Computed values

According to HSE06 with spin–orbit coupling, electrons in SrHfSiO5 [C2/c] has a S at carrier concentration 1e+18 cm⁻³ and T = 900 K of -613 uV/K, a S at carrier concentration 1e+19 cm⁻³ and T = 900 K of -416 uV/K, a S at carrier concentration 1e+20 cm⁻³ and T = 900 K of -232 uV/K and a S at carrier concentration 1e+21 cm⁻³ and T = 900 K of -109 uV/K.
At the DFT (r2SCAN) level, copper arsenide (Cu5As2) [#72] shows a ΔEf of 0.0 eV per atom.